First-principles data

Nd2ZrVO6 (P21/c), (11-3) surface
functional: r²SCAN
surface energy γ: 1.4 J m-2

(121)-oriented orthorhombic ZnGa₂S₄ surface (Imma)
functional: r²SCAN
remark: perhaps lowered by a distortion
surface energy γ: 0.1 J m-2

(101)-oriented tetragonal NaSrAs surface (P4/nmm)
functional: r²SCAN
surface energy γ: 0.6 J m-2

(210)-oriented Ti3P-type Ta₃Ge surface
functional: r²SCAN
remark: perhaps lowered by a distortion
surface energy γ: 2.5 J m-2